1. gaseous CuCl2, name: copper dichloride: ωB97M-V//ωB97X-D3(BJ) (remark: not checked against measurements) adiabatic ionization energy (the cation is rearranged) 10.45 eV
2. gaseous GaCl2(NEt2), name: dichloro(diethylamido)gallium: PBE0-D3(BJ)//ωB97X-D3(BJ) (remark: not checked against measurements) adiabatic ionization energy 7.93 eV, adiabatic electron affinity 1.19 eV, anion vertical detachment energy 2.29 eV